harmonic transition-state theory on optB88-vdW//rev-vdW-DF2 gives the reaction Co(tmeda)Cl2* → Co(tmeda)Cl* + Cl* on Si-terminated CoSi2(111) precovered with 5.4 CH3 per nm² (1.49 nm² cell, tmeda: tetramethylethylenediamine) (remark: the same calculation in rev-vdW-DF2 missed its lab check on clean surfaces' barriers; the surface itself rearranges; the barrier may be too low, as DFT didn't follow the whole path; may be too fast, as any rise to the separated fragments isn't counted) a log10 of the rate constant of the forward reaction in s⁻¹ at 200 °C of 11.8, a log10 of the rate constant of the forward reaction in s⁻¹ at 300 °C of 11.9 and a log10 of the rate constant of the forward reaction in s⁻¹ at 400 °C of 12.0. rev-vdW-DF2 gives Al(CH3)2 on aluminum-terminated γ-TiAl(110) with a pre-existing iodine coverage of 7.3 atoms per nm² (simulation cell of 1.37 nm² in the surface plane) (remark: the surface itself rearranges; the layer rearranges into a lower form than its reference; an adsorbed state may be short-lived; the layer has a lower arrangement that the search missed; the search may have missed a lower arrangement of the layer; may include a further rebuilding of the surface) a d_Al–C of the adsorbed species of 1.96 Å and a d_C–H of the adsorbed species of 1.10 Å. r²SCAN gives a Ga atom (bonded to 4 O; to 5 O without the defect; 3.08 Å from the defect) at an O vacancy (charge +2; the missing O was bonded to 1 In and 2 Ga; nearest metals In at 2.3 Å, Ga at 2.5 Å, Ga at 2.9 Å, Ga at 3.1 Å and Ga at 3.3 Å) in amorphous In-Ga oxide (In:Ga = 1:5) (remark: not checked against measurements; a learned potential made the glass; includes a lasting rearrangement of the glass; without the cell's charged background, about 0.2 eV higher per unit of positive charge; with the core hole its sign may differ) a Ga 1s binding energy shift in the initial-state approximation, relative to the Ga mean in the pristine film of 0.07 eV and an initial-state ΔBE(Ga 1s) vs. the same atom without the defect of -0.02 eV. BEEF-vdW on rev-vdW-DF2 geometries gives an ordered monolayer of the phosphonic acid C12H27O3P (R-PO(OH)2 → RPO3* + H2, R = dodecyl) on (111) face of bare platinum (remark: this kind of calculation missed its lab check) a grafting density giving the lowest per-molecule energy (of 3.75, 4.28 and 5) of 3.75 molecules/nm². r2SCAN molecular dynamics gives one impact of a neutral 25 eV Kr atom on bare α-quartz SiO2(0001), closed by siloxane bridges (incident along the normal, aimed at a point 0.1 Å from the highest Si atom, on a line that passes 1.57 Å from O at the top and 1.51 Å from O 0.1 Å below the top, slab at 0 K) (remark: one trajectory, not a mean) a maximum depth d_max of Kr below the topmost host atom (negative above it) of -0.69 Å, a r_min(projectile–O) over the trajectory of 2.11 Å, a r_min(projectile–Si) over the trajectory of 1.74 Å, a maximum recoil energy of any Si target atom of 2.93 eV and a maximum recoil energy of any O target atom of 3.66 eV. harmonic transition-state theory on optB88-vdW//rev-vdW-DF2 gives the reaction Ir(acac)(CO)2* → Ir(acac)(CO)* + CO* on Ir(111) precovered with 2.5 acac per nm² (1.61 nm² cell, acac: acetylacetonate) (remark: the same calculation in rev-vdW-DF2 missed its lab check on clean surfaces' barriers; may be too fast, as any rise to the separated fragments isn't counted) a log10 of the rate constant of the forward reaction in s⁻¹ at 200 °C of 11.2, a log10 of the rate constant of the forward reaction in s⁻¹ at 300 °C of 11.6, a log10 of the rate constant of the forward reaction in s⁻¹ at 400 °C of 11.9 and a log10 of the reactive sticking coefficient at 300 °C, neglecting site blocking by the layer of 0.0. r2SCAN molecular dynamics gives one impact of a neutral 50 eV Ar atom on Mo(110), with half a layer of O in threefold hollows (2×1) (incident along the normal, aimed at a point 0.1 Å from the highest Mo atom, on a line that passes 1.77 Å from O 1.1 Å above the top and 1.78 Å from O 1.1 Å above the top, slab at 0 K) (remark: one trajectory, not a mean) a final E_k(remaining atoms) at t = 457 fs of 7.61 eV, a ΔPE at the last time step (457 fs) of 12.39 eV and an energy dissipated by the damping representing the surrounding solid by the end of the 457 fs run of 16.14 eV. rev-vdW-DF2 predicts that HCOO(ads) on CH3-precovered Ru(0001) with a CH3 areal density of 5.9 × 10^14 cm⁻² (simulation cell of 1.02 nm² in the surface plane) has a net Bader charge of the adsorbate of -0.64 e, a change in surface work function after adsorption of 0.22 eV and an ω_max of the adsorbate (harmonic) of 2924 cm-1.